With HSE06, we obtain for Pb3WN4 [I-43m] a theoretical minimum direct band gap of 1.90 eV, a density of 10.29 g/cc and an energy above the convex hull of competing phases of 595 meV/atom.
Calculations on SrGeSF [R-3m] with HSE06 yield a theoretical minimum direct band gap of 0.37 eV and a theoretical Eg^SOC of 0.28 eV.
Calculations on In2SiO5 [Pnnm] with HSE06 yield a theoretical minimum direct band gap of 4.00 eV and a theoretical Eg^SOC of 3.87 eV.
With r²SCAN, we obtain for BaAl3O(BO3)3 [P2_13] a theoretical minimum direct band gap of 5.41 eV.
With HSE06, we obtain for Rb2ZnBeFeTe4 [C2/c] a theoretical minimum direct band gap of 1.82 eV.
Calculations on BeAl2SnAs4 [Pmn2_1] with HSE06 yield a theoretical minimum direct band gap of 1.64 eV.
With HSE06, we obtain for La7O6(O2)5 [C2/m] a theoretical minimum direct band gap of 2.03 eV.
With HSE06, we obtain for Ca3AlP3 [P6_3/m] a theoretical minimum direct band gap of 2.39 eV.